Computed values

With r2SCAN+D3(BJ), we obtain for Ba1 Ir1 (R3̄m) (pressurized to 2 GPa) (remark: doubtful) a spin polarization P close to the Fermi level of -15.50 %.

Calculations on Fe1 Ir7 (Fm3̄m) with HSE06 (remark: not the ground state) yield a spin polarization P close to the Fermi level of -1.94 %, a G_VRH of 226.3 GPa, a Young's modulus (Voigt–Reuss–Hill average) of 561.0 GPa, a C11 of 587.6 GPa, a C12 of 245.2 GPa and a C44 of 272.7 GPa.

With PBEsol, we obtain for Ca1 Cu1 F6 (R3̄) ((0001) biaxial strain, ε = -0.8%) a spin polarization P close to the Fermi level of 99.97 %, a largest on-site spin moment of 0.520 μB, an energy relative to the unstrained structure of 0.069 meV/atom and a mean in-plane stress σ_∥ (positive = tensile) of -0.206 GPa.

With OFR2, we obtain for Hg1 Ti1 (P4/mmm) a spin polarization P close to the Fermi level of 15.52 % and a largest on-site spin moment of 0.800 μB.

Calculations on Mo1 Re1 S6 Ti1 (P3m1) with r2SCAN+rVV10 (remark: doubtful) yield a spin polarization P close to the Fermi level of 34.91 %.

With r2SCAN-L, we obtain for Ir1 O8 Pt2 Ru1 (Immm) a spin polarization P close to the Fermi level of 8.52 % and a largest on-site spin moment of 0.862 μB.

Calculations on Ge1 Mo1 Y1 (P4/nmm) with r²SCAN yield a spin polarization P close to the Fermi level of -47.31 % and a largest on-site spin moment of 0.173 μB.

With LDA+U, we obtain for Dy1 Ru1 Si3 (I4mm) a spin polarization P close to the Fermi level of -7.51 % and a largest on-site spin moment of 4.942 μB.

With PBEsol, we obtain for Au1 Cu1 V6 (Pm3̄) a spin polarization P close to the Fermi level of 10.30 %, a G_VRH of 81.11 GPa, a Young's modulus (Voigt–Reuss–Hill average) of 214.8 GPa, a C11 of 366.4 GPa, a C12 of 121.8 GPa and a C44 of 61.25 GPa.

With PBEsol, we obtain for Ir1 O4 Tl4 (C2/m) a spin polarization P close to the Fermi level of -31.02 %, a G_VRH of 11.16 GPa, a Young's modulus (Voigt–Reuss–Hill average) of 28.76 GPa, a largest on-site spin moment of 0.961 μB, a Poisson's ratio ν_H in the Hill approximation of 0.288 and a polycrystalline longitudinal sound velocity of 1.929 km s⁻¹.

With PBEsol, we obtain for Fe3 Mn2 Pt1 (Cmmm) (lattice parameters set to Fe₃PtPd₂ values) a spin polarization P close to the Fermi level of -6.07 % and a largest on-site spin moment of 3.054 μB.

With r²SCAN, we obtain for Hf1 K2 O6 Ru1 (Fm3̄m) a spin polarization P close to the Fermi level of 90.07 % and a largest on-site spin moment of 1.355 μB.

With r2SCAN-L, we obtain for Cr1 V3 (Fm3̄m) (lattice parameters set to V₃Mo values) a spin polarization P close to the Fermi level of -19.74 %.

With PBEsol, we obtain for Gd2 In1 O1 Sc1 (P4/mmm) (remark: not the ground state) a spin polarization P close to the Fermi level of -27.39 %, a G_VRH of 50.68 GPa, a Young's modulus (Voigt–Reuss–Hill average) of 127.7 GPa, a C11 of 166.1 GPa, a C12 of 26.42 GPa and a C13 of 64.56 GPa.

With r2SCAN+rVV10, we obtain for Au2 Cr1 O2 (P3̄m1) ((0001) biaxial strain, ε = -1%) a spin polarization P close to the Fermi level of 86.13 %, a largest on-site spin moment of 2.381 μB, an energy relative to the unstrained structure of 2.708 meV/atom and a mean in-plane stress σ_∥ (positive = tensile) of -3.354 GPa.

With HSE06, we obtain for Al1 Eu1 Ge2 In1 (P3m1) a spin polarization P close to the Fermi level of 34.07 %, a G_VRH of 32.48 GPa, a Young's modulus (Voigt–Reuss–Hill average) of 80.81 GPa, a C11 of 113.5 GPa, a C12 of 37.36 GPa and a C13 of 25.05 GPa.